First-principles data

1. ZrV2SSe5 (P3m1), -2.4% biaxial strain in the (0001) plane: PBE+D3(BJ) a 3.390 Å, cell length c 17.72 Å, density ρ 5.839 g/cc, nearest-neighbor distance averaged over all atoms 2.511 Å, distance from selenium to the closest atom in its first coordination shell 2.491 Å, distance from Se to its farthest first-shell neighbor 2.648 Å